DFT results

As measured, SnSe2 (P-3m1) at ambient pressure has a band gap of 1.02 eV. We ran HSE06+D3(BJ) on SnSe₂ (stannic selenide) (space group R3m, rhombohedral) (under an applied pressure of 0.5 GPa) and found that its calculated energy gap is 0.00 eV. When Ba₂IrO₆ (space group Fm3̄m, cubic) (+3% isotropic strain within the (110) plane) is calculated with r2SCAN meta-GGA, the ρ_calc is 6.627 g cm⁻³, the average nearest-neighbor distance is 2.080 Å and the lattice strain perpendicular to the (110) planes is -2.504 %. We ran r2SCAN meta-GGA on Nd₃GeN (space group Pm3̄m, cubic) and found that its DOS within ~0.2 eV of EF is 1.149 states/eV per atom, its spin polarization near the Fermi level is 75.15 % and its maximum local spin moment is 3.030 Bohr magnetons. When Rh₅Ni₄ (space group C2/m, monoclinic) is calculated with PBEsol+DMFT, the largest local d moment surviving at long times in the paramagnet is 0.229 Bohr magnetons, the largest instantaneous d-electron local moment is 1.284 Bohr magnetons and the mass enhancement factor is 1.537. When Mg4Co (space group Ibam) is calculated with HSE12, the magnetic moment is 0.30 μ_B/atom. We ran r2SCAN meta-GGA on Ta₃TiMn₈In₄ (space group Pm3̄m, cubic) (remark: doubtful) and found that its enthalpy of formation is -0.07 eV atom⁻¹. When ordered Sc₀.₄In₀.₂Ga₀.₄N (space group R3m, rhombohedral) is calculated with MACE-MPA-0 (machine-learned potential), the wavenumber of the lowest-lying optical phonon at the Brillouin zone centre (negative if imaginary) is -97.36 cm⁻¹. When NbV₃O₁₀ (space group P1, triclinic) is calculated with DD-PBE0, the calculated direct gap Eg,dir is 2.950 eV. We ran DFT-LDA on KInO₂ (space group R3̄m, rhombohedral) and found that its cell volume per atom is 16.5 A^3/atom. When Lu₃Se₂S (space group Immm, orthorhombic) is calculated with MS1, the DOS within ~0.2 eV of EF is 0.431 states/eV per atom. We ran GFN1-xTB (tight binding) on ordered PbSe₀.₅Te₀.₅ (space group R3̄m, rhombohedral) and found that its energy difference ΔE with respect to the P4/mmm ordered configuration is -55.50 meV atom⁻¹. When AgCu2In4 (space group R-3m) is calculated with HISS, the cell volume per atom is 21.0 A^3/atom. When Pb2ErNbO6 (space group Fm-3m) is calculated with MVS, the DOS within ~0.2 eV of EF is 0.808 states/eV per atom, the spin polarization near the Fermi level is -98.99 % and the maximum local spin moment is 3.706 Bohr magnetons. When ordered Zr₀.₂₅Ti₀.₇₅Si₀.₇₅Ge₀.₂₅ (space group Pm, monoclinic) is calculated with DFT (PBEsol), the DOS within ~0.2 eV of EF is 0.371 states/eV per atom. When CoPdSn6 (space group R-3) is calculated with r2SCAN meta-GGA, the cell volume per atom is 23.7 A^3/atom. We ran r²SCAN-L on CaRhN (space group P4₂/mmc, tetragonal) and found that its DOS within ~0.2 eV of EF is 0.467 states/eV per atom.